{"compound": "(100)-oriented TaNb2Ge2 surface", "space_group": "P4/mbm, #127", "system": "6.8 Å film", "method": "HSEsol", "work function [eV]": 4.30}
{"compound": "Cu2HgSnS2Se2", "space_group": "Fmm2, #42", "system": "point defect Cl_Se, 25% Cl", "method": "r²SCAN", "net spin moment of the cell [μB]": 0.968, "largest spin moment on one atom [μB]": 0.171}
{"compound": "Y3Fe4Ga4", "space_group": "I-42m, #121", "system": "neutral point defect Vac_Ga, 33-atom cell", "method": "PBEsol", "density of states within about 0.4 eV of the Fermi level [states/eV per atom]": 1.002, "spin polarisation near the Fermi level [%]": -24.59, "net spin moment of the cell [μB]": 12.82, "largest spin moment on one atom [μB]": 1.934}
{"compound": "(100)-oriented PbTe2 surface", "space_group": "I4/mcm, #140", "system": "13.8 Å film", "method": "PBEsol", "surface energy [J/m²]": 0.32}
{"compound": "In6Al7", "space_group": "R-3m, #166", "system": "point defect Pb_In (16-fold site), 1 in 24", "method": "optB88-vdW", "remark": "doubtful: it includes the strain energy of another functional's geometry", "substitution energy [eV]": 0.11}
{"compound": "Zn2GaNO2", "space_group": "Cmc2_1, #36", "method": "HSE06", "calculated band gap [eV]": 2.60}
{"compound": "SrMgIrGe2", "space_group": "I-4m2, #119", "system": "point defect Pb_Ge, 1 in 10", "method": "HSE06", "density of states within about 0.4 eV of the Fermi level [states/eV per atom]": 0.457}
{"compound": "TaNb7N5", "space_group": "Amm2, #38", "system": "neutral point defect Vac_N (next to 6 Nb), 26-atom cell, from the pure elements", "method": "r²SCAN+SOC", "remark": "doubtful: it includes the strain energy of another functional's geometry", "defect formation energy [eV]": 2.67}
{"compound": "α-HgS", "system": "vanadium-for-mercury substitution, 1 in 12", "method": "PBEsol", "net spin moment of the cell [μB]": 2.999, "largest spin moment on one atom [μB]": 2.941}
{"compound": "HfCuGaAl", "space_group": "Pmmm, #47", "system": "point defect Au_Ga, 1 in 8", "method": "PBEsol", "density of states within about 0.4 eV of the Fermi level [states/eV per atom]": 0.403}
{"compound": "Ba3Zn2Ge4", "space_group": "C2/m, #12", "method": "HSE06", "calculated band gap [eV]": 0.00}
{"compound": "BaLaO", "space_group": "P4/nmm", "method": "GAM", "density of states within about 0.4 eV of the Fermi level [states/eV per atom]": 1.389}
{"compound": "Ti3Nb2Al2C3", "space_group": "R-3m, #166", "method": "HSE06", "density of states within about 0.4 eV of the Fermi level [states/eV per atom]": 0.261}
{"compound": "(100)-oriented Hf3ZnGa3 surface", "space_group": "C2/m, #12", "system": "9.5 Å film", "method": "WC", "work function [eV]": 3.62}
{"compound": "(001)-oriented InNiO3 surface", "space_group": "Pnma, #62", "system": "5.1 Å film", "method": "HSE06", "ionization potential [eV]": 7.19}
{"compound": "ZrPt4Hg4", "space_group": "I4/mmm, #139", "method": "r²SCAN", "density of states within about 0.4 eV of the Fermi level [states/eV per atom]": 0.594}
{"compound": "(110)-oriented CoPd2Al3 surface", "space_group": "P4/mmm, #123", "system": "8.2 Å film", "method": "PBEsol+DMFT", "largest lasting moment of a d shell in the paramagnet [μB]": 0.495, "largest instantaneous moment of a d shell [μB]": 1.393, "mass enhancement of the quasiparticles": 1.482}
{"compound": "ZnSe", "space_group": "Pmmn, #59", "observed": "ZnSe (F-43m): band gap 2.6 eV (0 K)", "method": "HSE06", "calculated band gap [eV]": 2.31}
{"compound": "(0001)-oriented Pd3Ni surface", "space_group": "P6_3/mmc, #194", "system": "6.6 Å film", "method": "r²SCAN", "surface energy [J/m²]": 1.46}
{"compound": "Ca2Ru4B2Sn3Si", "space_group": "I4mm, #107", "method": "HSE06", "energy of formation [eV per atom]": -0.49}
{"compound": "MgPd5Te", "space_group": "P4/mmm, #123", "method": "HSE06", "density of states within about 0.4 eV of the Fermi level [states/eV per atom]": 0.219}
{"compound": "TiGeTe4", "space_group": "Cmc21", "system": "Se substituting for Te (site 4 of 4), 1 in 24", "method": "r²SCAN+D3(BJ)", "substitution energy [eV]": -0.38}
{"compound": "Hf3In4", "space_group": "P4/mbm, #127", "system": "point defect Nb_Hf (10-fold site), 1 in 12", "method": "LDA", "density of states within about 0.4 eV of the Fermi level [states/eV per atom]": 0.748}
{"compound": "(010)-oriented AgBi2S3F surface", "space_group": "P2_1/m, #11", "system": "3.9 Å film", "method": "r²SCAN+D4", "electron affinity [eV]": 3.67}